r2SCAN molecular dynamics gives one impact of a neutral 35 eV Ar atom on rearranged form of bare β-Si3N4(0001) (incident along the normal, aimed at a point 0.1 Å from the middle of the widest gap between the top atoms, on a line that passes 0.24 Å from N 1.7 Å below the top and 1.54 Å from Si 1.9 Å below the top, slab at 0 K, depths below the host's highest atom, negative above it) (remark: one trajectory, not a mean) a nearest-neighbor distance of the projectile at t = 1 fs of 3.39 Å, a nearest-neighbor distance of the projectile at t = 6 fs of 2.74 Å, a nearest-neighbor distance of the projectile at t = 11.1 fs of 2.12 Å, a nearest-neighbor distance of the projectile at t = 16.6 fs of 1.65 Å, a nearest-neighbor distance of the projectile at t = 17.9 fs of 1.62 Å and a nearest-neighbor distance of the projectile at t = 25.7 fs of 1.82 Å.

DD-RSH-CAM gives a Fe-for-Mg substitution in MgZn₃Se₄ (space group P4̄3m, no. 215) (an ordered alloy) (remark: this method missed its lab check on levels) a FWHM at 300 K of the luminescence from electron capture by a centre of charge +1 of 0.31 eV.

RPBE predicts that diffusion of the pair of substitutional Zn and a vacancy on Ru sites along the Σ5 (310)[001] symmetric tilt grain boundary in CsCl-type RuAl (remark: not checked against measurements; a path might leave an antisite behind) has a migration barrier along [13̄0] of 4.14 eV, a lowest activation energy for migration along the boundary minus that in the bulk of -0.57 eV and a migration barrier in the easiest direction minus the bulk's, plus the segregation energy of -1.98 eV.

PBEsol + harmonic transition-state theory on rescaled r2SCAN geometries and vibrations predicts that interstitial He diffusion in IrSi (space group Pnma, no. 62) (on the way He takes a site of Si and pushes that atom out, in the fastest direction, along [010]) (remark: not checked against measurements; the barrier within one plane is at rougher settings; one hop wasn't confirmed by a DFT saddle, so a barrier may be higher; most of the impurity would be trapped at vacancies, so a measured diffusivity would be lower) has a log10 of the diffusion coefficient in m²/s at 100 °C of -20.1, a log10 of the diffusion coefficient in m²/s at 400 °C of -13.7, a log10 of the diffusion coefficient in m²/s at 800 °C of -10.8, an activation energy for diffusion from the Arrhenius slope at 400 °C of 1.06 eV and a log₁₀ of the diffusivity prefactor in m²/s at 400 °C of -5.8.

PBE0-D3(BJ)/SMD//B3LYP-D4 predicts that Nb-O bond breaking by HF₂⁻(aq) in Nb₂O₅ modeled as a NbO(OH)₂-ONbO(OH)₂ cluster (3 further explicit waters, etchant at 1 mol/L, an alternative to the lowest path found, a path on which the metal first binds the new group) (remark: this method missed its lab check; rough, as a constrained structure stands in for a saddle; the metal has fewer neighbors than in many solids, so may react far more easily than its film; the metal may hold too few waters; ωB97M-V's barriers on metals are below measured ones; forms with a further bridge, which can be much lower, were left out) has a Gibbs free energy barrier at 25 °C (largest rise from the reactants or any preceding minimum) of 54.6 kJ mol⁻¹.

rev-vdW-DF2 predicts that CH₃OH(a) → CH₃(a) + OH(a) on oxygen-precovered rhodium (111) at 11.9 O nm⁻² (1.01 nm² cell) has a length of the breaking C-O bond in the transition state of 2.33 Å, a modulus of the imaginary harmonic frequency of the transition structure on a rigid slab of 411 1/cm, a net Bader charge of the adsorbate at the transition state of -0.01 e and a zero-point energy correction to the forward activation energy of -0.15 eV.

r2SCAN on HSE06 geometries gives an O–Ti defect pair (Oᵢ–Ti_Ga) in beta-Ga₂O₃ (charge 0, spin 1/2, on the Ga site with 6 O at a mean 2.00 Å, about C1 symmetry, nucleus: O with 2 Ga at 1.88 to 1.94 Å, 1 Ti at 1.95 Å and 1 O at 1.97 Å, 1.97 Å from the atom with the most spin) (remark: this charge is never the stable one) an eQV_zz/h at the ¹⁷O nucleus of -2.18 MHz and a site spin magnetisation (Voronoi-cell integration) of 0.310 electrons.

ωB97X-D3(BJ) predicts that the reactant adduct in the vapor-phase protolysis step MoI₄ + N₂H₄ → Mo(NH₂NH)I₃ + HI (triplet) has a Mo–I distance (bond broken in the reaction) of 2.70 Å, a Mo–I Mayer BO (bond cleaved in the reaction) of 0.95, a H–N distance (bond broken in the reaction) of 1.02 Å, a H–N Mayer BO (bond cleaved in the reaction) of 0.91, a separation of the molybdenum and nitrogen atoms between which the reaction forms a bond of 2.15 Å and a Mo-N Mayer bond order (bond formed by the reaction) of 0.98.

RPBE + transition-state theory with a kT/h prefactor gives the nitrogen dangling bond with two Ga and one Al back-bond neighbors near the interface between Al₂O₃ and Al₀.₂₅Ga₀.₇₅N(0001) (1.1 Å into the Al0.25Ga0.75N from interface 2, the N face, (000-1), of Al0.25Ga0.75N against Al2O3, total charge 0, reaction: N-H → bare N + H on a nearby anion) (remark: one path at one site in one model; no saddle lies above both ends; not checked against measurements) a base-10 logarithm of the zero-point-corrected forward rate in s⁻¹ at 125 °C of -11.4 and a base-10 logarithm of the zero-point-corrected forward rate in s⁻¹ at 400 °C of -1.2.

DD-RSH-CAM predicts that an Ar interstitial in ScAl₇N₈ (space group Cm, no. 8) (an ordered alloy) (remark: the carriers may be the host's own; a lower state may be missing; the guest may have taken a host atom's site; not converged with the cell's size; this method missed its lab check) has a triple donor level (3+/2+) above Ev of 1.90 eV and a triple donor level (3+/2+) below Ec of 4.11 eV.

r2SCAN predicts that a Fe–In defect pair (Feᵢ–In_Si) in diamond cubic Si (net spin 4 μB at charge +1 and 3 μB at charge 0) (remark: one charge would lose its carrier to a band; from an extrapolated curve; such values missed their lab check) has a Franck–Condon relaxation energy in charge state +1 after a vertical transition from charge state 0 of 0.06 eV and a Huang-Rhys parameter for charge state +1, from the relaxed geometry of charge state 0 of 3.0.

PBEsol on r2SCAN geometries gives an additional rhodium atom in the amorphous Ta₃N₅ matrix (charge +1, mean over cells) (remark: not checked against measurements; a learned potential made the glass) a migration energy barrier to a distance of 10 Å, referenced to the lowest site of 2.51 eV.

r2SCAN ΔSCF on r2SCAN+rVV10 geometries predicts that an O atom (in C11H10Co2O5; bonded to C; one of 5 alike) of the adsorbed product of the step CCTBA → CO* + C11H10Co2O5* (CCTBA dissociates at its Co-C bond) on clean α-Al₂O₃(0001) surface (coverage 0.73 per nm²) (remark: its lab check passed, but had no case like this; the product may have lower forms) has an O 1s core-level shift excluding final-state screening, relative to the same line of the substrate of 3.19 eV.

r2SCAN+rVV10 gives W(CO)6 adsorbed on fluorinated rutile SnO2(110), with 4.7 terminal F and 4.7 bridging F per nm² (coverage 0.78 per nm², intact) (remark: the gap nearly closes, so it's sensitive to the cell and method) an adsorption-induced deformation energy of the surface of 0.05 eV, an E(adsorbate in adsorbed geometry) − E(relaxed free adsorbate) of 0.02 eV, an adsorbate-surface interaction energy relative to the deformed fragments of -0.81 eV and a nonlocal correlation contribution to the adsorption energy (dispersion) of -0.37 eV.

r2SCAN molecular dynamics predicts that the recoil ejection of TiF from the surface of fluorinated anatase TiO2(001), with 4.7 terminal F per nm² (kick along the outward normal to the group TiF as a whole, which has 4 Ti-O bonds to the surface and whose Ti lies 1.45 Å below the highest atom, 1.28 nm² cell at 0 K, one trajectory after a recoil of 15.42 eV, the departing fragment being the kicked atoms with any ligands that hung on them, less any that have broken away) has a height of the departing fragment above its starting position at 8.05 fs of 0.53 Å, a height of the departing fragment above its starting position at 16.15 fs of 1.02 Å, a height of the departing fragment above its starting position at 26 fs of 1.54 Å, a height of the departing fragment above its starting position at 37.24 fs of 2.01 Å, a height of the departing fragment above its starting position at 53.52 fs of 2.54 Å and a height of the departing fragment above its starting position at 74.21 fs of 3.02 Å.

PBEsol ΔSCF on HSE06 geometries gives a Si atom (bonded to 4 O at 1.60 to 1.64 Å; 4.8 Å from the defect's centre; 4.0 Å into the amorphous SiO2 from the other interface) at interstitial C (charge 0; 5.7 Å into the amorphous SiO2 from the interface) in a stack of SiO2 on 4H-SiC(1-100) (remark: atoms' shifts narrowly missed their lab check; one small model of the interface; the frozen core made Si's shifts 12% too large in test molecules) a Si 2p core-level shift relative to the same atom in the defect-free structure of -0.06 eV, a Si 2p chemical shift due to initial-state effects, relative to the same atom in the defect-free system of -0.05 eV and a final-state relaxation contribution to the Si 2p BE shift vs. the same atom with no defect of -0.01 eV.